At the one-shot HSE06 on r2SCAN+rVV10 orbitals and geometries level, a free-standing (101) film of 6 cation layers cut from anatase (I41/amd) TiO2 (2×1 cell, bare, doped with 1 Hf for Ti per 39 Å² cell, dopants in the second cation layer) (remark: not checked against measurements) shows a solution energy (taking up monoclinic HfO2 and giving off rutile TiO2) of 0.414 eV per Hf.